First-principles data

r²SCAN+rVV10 run on rhombohedral ordered SnTe₀.₅Se₀.₅(0001) (R3m, #160), terminated by Te over Sn finished: WF = 5.00 eV
r²SCAN with HSE06 band edges run on rhombohedral Al₃LiCs₂F₁₂ (R3̄m, #166), vacant fluorine site, 18h site at (0.14, 0.86, 0.93) finished: zero-phonon line (ZPL) for hole capture at q = 0 = 7.41 eV, Franck-Condon shift d_FC for capture of a hole by a center of charge 0 = 2.42 eV, average vibrational quantum for hole capture by a center of charge 0 = 55 meV, Huang–Rhys factor (lower bound) for hole capture in the 0 charge state = 44.3, classical barrier height E_b for nonradiative h⁺ capture at q = 0 = 2.57 eV, emission peak energy for radiative hole capture in charge state 0 = 4.99 eV